Computed values

According to r2SCAN+U shifted to the HSE06 gap, CeGd2TaO7 in Cmcm has a lowest photon energy with direct absorption coefficient α_dir ≥ 1 μm⁻¹ of 3.45 eV, a calculated excess of the optical onset over the energy gap of 0.31 eV, a lowest photon energy with direct absorption coefficient α_dir ≥ 10 μm⁻¹ of 6.31 eV, an optical absorption coefficient for vertical transitions at a wavelength of 589 nm of 0.00 per μm and an ideal solar conversion efficiency of a 0.5 micron thick PV cell without phonon-assisted absorption of 1.2 %.